model 3 of the SiO2/Si(001) interface, Si dangling bond (backed by three Si, a centre of the Pb family) near the interface, 0.9 Å into the Si from interface 1, total charge +1, reaction: Si-F → bare Si + F in a nearby bond; HISS (remark: one path at one site in one model; more than one step, with one saddle converged; not checked against measurements); relative energy of the transition state, referenced to the neutral passivated site and a Si VBM hole 3.29 eV